r2SCAN run on AlCuY (space group P6̄2m), (101̄0) surface, top layer Y, then Cu finished: outward relaxation of surface Y atoms relative to the slab center = -0.13 Å